aluminum arsenide (AlAs), (110) facet, 10.1 Å thick layer / PET-MAD-S 1.6+D3(BJ) (machine-learned potential) / specific surface energy 1.00 J/m2
rock-salt SrO in Fm-3m, (001) surface, 15.4 Å film / PBE+D4 (remark: doubtful: it includes the strain energy of another functional's geometry) / specific surface energy 0.65 J/m2
(11-20) AlBN2 surface in R3m, #160, 5.7 Å thick layer / PET-OMAD-S (machine-learned potential) / specific surface energy 0.92 J/m2
(010) In2Te2S surface in Cm, #8, 6.4 Å thick layer / MACE-MPA-0 (machine-learned potential) / specific surface energy 0.25 J/m2
(001) Na4ZnCdS4 surface in I222, #23, 10.9 Å thick layer / r2SCAN meta-GGA / specific surface energy 0.35 J/m2
zirconium nitride (ZrN) in P6_3/mmc, #194, (10-10) facet, 8.2 Å thick layer / CHGNet 0.3.0 (machine-learned potential) / specific surface energy 0.96 J/m2
(11-20) Cd3ZnSe2Te2 surface in P3m1, #156, 11.1 Å thick layer / DFT (PBE) / specific surface energy 0.10 J/m2
Sn2PbSeTe2 in P3m1, (11-20) surface, 4.4 Å film / RPBE (remark: doubtful: it includes the strain energy of another functional's geometry) / specific surface energy 0.03 J/m2
(110) InCo surface in Pm-3m, #221, 13.0 Å thick layer / PET-OMat-S (machine-learned potential) / specific surface energy 1.02 J/m2
(11-20) ordered Cd0.5Zn0.5Te surface in R3m, #160, 4.5 Å thick layer / DFT (PBEsol) (remark: doubtful: it includes the strain energy of another functional's geometry) / specific surface energy 0.31 J/m2
L10 CuNi in P4/mmm, (110) surface, 15.7 Å film / r2SCAN meta-GGA / specific surface energy 2.20 J/m2
Zr2Ti2NbN5 in C2/m, (100) surface, 13.4 Å film / r2SCAN meta-GGA (remark: doubtful: it includes the strain energy of another functional's geometry) / specific surface energy 2.63 J/m2
(11-20) Si2CGe surface in P3m1, #156, 7.1 Å thick layer / PET-OMat-S (machine-learned potential) / specific surface energy 0.85 J/m2
(100) Ag3Sn surface in Pmmn, #59, 4.8 Å thick layer / PET-OMAD-S (machine-learned potential) / specific surface energy 0.75 J/m2
(11-20) hexagonal molybdenum phosphide surface, 4.8 Å thick layer / DFT (PBEsol) (remark: doubtful: it includes the strain energy of another functional's geometry) / specific surface energy 2.60 J/m2
(11-20) MgHgZnS3 surface in P3m1, #156, 4.0 Å thick layer / PET-OMAD-S+D3(BJ) (machine-learned potential) / specific surface energy 0.50 J/m2